Computed values

formula & symmetry & system & theory & remark & defect formation enthalpy ΔH$_f$ [eV] \\
\hline
TaRuSb & F-43m & neutral Sb-on-Ta antisite, 24-atom cell, from the pure elements & DFT (PBE) & doubtful: it includes the strain energy of another functional's geometry & 1.6 \\
NbSi2C3 & P3m1 & neutral Si-on-Nb antisite, 24-atom cell, from the pure elements & DFT (PBEsol) & - & -0.5 \\